First-principles data

PBEsol run on Ag2GaZr [I4/mmm] finished: bulk modulus = 119 GPa
r²SCAN run on CaWO4 (calcium tungstate) [P2/c], +1.6% biaxial strain in the (100) plane finished: E_strain = 3.549 meV/atom, mean in-plane stress σ∥ (positive = tensile) = 2.715 GPa
HSE06 run on D019 Ni3Sn finished: density of electronic states g(E) within roughly 0.2 eV on either side of the Fermi level = 0.319 states/eV per atom
r²SCAN run on Ga5Ti3 [Pmmm] finished: density of electronic states g(E) within roughly 0.2 eV on either side of the Fermi level = 0.464 states/eV per atom
PBEsol+SOC run on InIrLiTa [F-43m] finished: theoretical minimum direct band gap = 1.235 eV
HSE06 run on Y3Sc2InN6 [P4/mmm] finished: formation energy from the elements = -1.50 eV/atom
rVV10 run on I2Sr2Te [P-3m1] (remark: without LO-TO splitting) finished: maximum zone-center phonon frequency (no LO-TO splitting) = 149 1/cm
PET-OMat-S (machine-learned potential) run on AsN2SiTi4 [P-6m2] finished: polycrystalline shear modulus in the Voigt-Reuss-Hill approximation = 80.98 GPa, VRH-averaged elastic modulus E = 209.9 GPa, C11 = 234.3 GPa, C12 = 108.2 GPa, C13 = 150.7 GPa, C33 = 285.1 GPa
r2SCAN+D3(BJ) run on OSSb2Se [C2/m] finished: mean interatomic distance between selenium and its 3 nearest neighbouring atoms = 2.759 Å
r²SCAN run on BaS3 (barium trisulfide) [Cmcm] finished: formation energy from the elements = -1.26 eV/atom
PET-OMAD-S (machine-learned potential) run on Al4BNP4 [R3m] finished: C44 = 44.80 GPa, ν_VRH = 0.286, Vickers hardness predicted by an empirical model = 7.729 GPa, vL (polycrystal) = 8.111 km/s, S-wave velocity of the polycrystalline material = 4.440 km/s, Debye temperature from elastic constants = 580.0 K
LDA run on SSnTe [P63mc], +2% uniaxial strain along [1-100], other dimensions held finished: density of electronic states g(E) within roughly 0.2 eV on either side of the Fermi level = 0.306 states/eV per atom
r²SCAN run on Sn2Ti [I4/mcm] finished: D_calc = 6.872 g/cm^3, average nearest-neighbor distance = 2.889 Å, unit cell dimension a = 6.913 Å, cell parameter along the c axis = 5.769 Å, mean Ti-site bond distance (CN = 10) = 2.890 Å
HSE06 run on Zr2NTe [P63/mmc] finished: min. optical phonon freq. at Γ (imag. as negative) = 88.34 1/cm
PBEsol+D3(BJ) run on AgCa2F6Li [R3] finished: me* = 0.62 m_0
vdW-DF3-opt1 run on BaF6W [Fm-3m] finished: theoretical Eg = 0.00 eV